compound; symmetry; system; functional; calculated VBM–CBM gap [eV]; experimental value
Ag5Al3; R3m; (11-20) surface, 5.8 Å film; HSE06 hybrid DFT; 0.00; -
AuAgS2 (010); C2/m, no. 12; slab thickness = 3.6 Å; r2SCAN+SOC; 0.00; -
AuCs3Ge4; Pmmn, no. 59; -; HISS; 1.44; -
In3AuSr3Ge2 (10-10); P-62m, no. 189; slab thickness = 19.6 Å; DFT (PBEsol); 0.00; -
Al4Mg2Sr3 (010); C2/m, no. 12; slab thickness = 9.6 Å; BEEF-vdW; 0.00; -
Al2Mo2Ti; -; thin (100)-oriented layer, ~10 Å thick, indexed on the ordered crystal's axes, outermost Al replaced by Pt; r2SCAN meta-GGA; 0.00; -
Nb4HfN5; I4/m, no. 87; -; r2SCAN meta-GGA; 0.00; -
Au2Al; Pnma; (001) surface, 13.3 Å film; DFT (PBEsol); 0.00; bulk Au2Al (phase not stated): band gap = 0 eV (metallic, no gap)
HgTeSe2; C2/m, no. 12; two-dimensional (2D) nanosheet, 3L; HSEsol; 1.18; -
Al3RhCa2 (10-10); P63/mmc, no. 194; slab thickness = 14.4 Å; r2SCAN meta-GGA; 0.00; -
In5NP2Sb2; R3m, no. 160; -; HSE06 hybrid DFT; 0.00; -
IrRuTaMg; F-43m, no. 216; -; HSE06 hybrid DFT; 0.47; -